Within GGA-PBEsol, barium orthosilicate [I4/mmm] is found to have an ε_∞ (isotropic average) of 4.319, a static refractive index n(0) averaged over directions of 2.078 and a signed birefringence (n_ε − n_ω) of -0.039. Experimentally, Ba2SiO4 (Pnma) has a refractive index of 1.81 (at 589 nm, least principal value).
Within AK13, Al2TeSe4 [I4/m] is found to have an ε_∞ (isotropic average) of 6.652 and a static refractive index n(0) averaged over directions of 2.579.
FrK4Br5 [Immm] (uniaxial strain ∥ [010]: +1.2%) was studied in HLE16, where its ε_∞ (isotropic average) equals 2.084 and its static refractive index n(0) averaged over directions equals 1.444.
Within GGA-PBEsol, KY2F7 [Cmmm] is found to have an ε_∞ (isotropic average) of 2.172 and a static refractive index n(0) averaged over directions of 1.474.
Within SG4, LiZn2ScSe4 [I-42m] (at 1.5 gigapascals) is found to have an ε_∞ (isotropic average) of 6.443, a static refractive index n(0) averaged over directions of 2.538 and a signed birefringence (n_ε − n_ω) of 0.070.
Within GGA-PBEsol, In2SeBrCl3 [Fmm2] (remark: doubtful) is found to have an ε_∞ (isotropic average) of 5.243 and a static refractive index n(0) averaged over directions of 2.290.
Within GGA-PBEsol, Ga2SSe2 [Cm] (remark: doubtful) is found to have an ε_∞ (isotropic average) of 7.717, a lattice thermal conductivity (κ_xx + κ_yy + κ_zz)/3 at 300 K of 6.234 W m⁻¹ K⁻¹, an isotopically pure lattice thermal conductivity κ_pure at 300 K, averaged over x, y and z of 6.406 W m⁻¹ K⁻¹ and a static refractive index n(0) averaged over directions of 2.778.
Fr2RbK3H6 [Cm] was studied in r²SCAN, where its ε_∞ (isotropic average) equals 2.859 and its static refractive index n(0) averaged over directions equals 1.691.